## monoclinic iron(III) sulfide (Fe2S3) (space group C2/m)
LDA results
magnetic moment per atom: 0.45 Bohr magnetons per atom

## MgPd4O8 (space group R-3m)
HSE06 results
ΔH_f: -0.53 eV/atom

## CdSnAsSb (space group Cc), +1% uniaxial strain along [001]
MACE-MPA-0 (machine-learned potential) results
energy relative to the unstrained structure: 0.351 meV atom⁻¹
uniaxial tensile stress (negative in compression): 0.343 GPa

## monoclinic indium tin iodide (In2SnI4) (space group C2/m)
WC results
atomic volume: 42.6 A^3/atom

## RbKBrI (space group P4/mmm), -0.8% biaxial strain in the (110) plane
PBEsol results
energy relative to the unstrained structure: 0.648 meV atom⁻¹
mean in-plane normal stress in the tension-positive convention: -0.285 GPa

## triclinic C28H12F4N4O2S2 (space group P-1)
rVV10 results
remark: doubtful: two programs disagree under rVV10
conduction-band effective mass: 1.74 mₑ

## monoclinic BiTeSe3 (space group P2_1/m), at p = 1.5 GPa
BEEF-vdW results
calculated band gap: 0.00 eV

## tetragonal RhCo4 intermetallic (space group I4/m)
PBEsol results
remark: doubtful
density of states within about 0.2 eV of the Fermi energy: 1.311 states/eV per atom
electron spin polarization in an energy window around E_F: -50.49 %

## monoclinic Co2PdPtMn8 intermetallic (space group C2/m)
HSE06 results
remark: doubtful: the cell isn't fully relaxed
atomic volume: 16.1 A^3/atom

## hexagonal manganese silicon nitride (MnSiN2) (space group P6_3/mmc), same cell size and shape as MnCN2
r²SCAN results
density of states within about 0.2 eV of the Fermi energy: 0.335 states/eV per atom
maximum local spin moment: 3.371 Bohr magnetons

## orthorhombic MnFe5Co6 intermetallic (space group Cmmm)
PBEsol+DMFT results
maximum long-time d-shell magnetic moment in the paramagnetic phase: 1.520 Bohr magnetons
instantaneous d-shell moment (maximum over sites): 2.371 Bohr magnetons
m*/m_band: 2.629

## tetragonal Sr2Mg3GaSn4 intermetallic (space group P-4m2)
PET-MAD-S 1.6 (machine-learned potential) results
atomic volume: 27.7 A^3/atom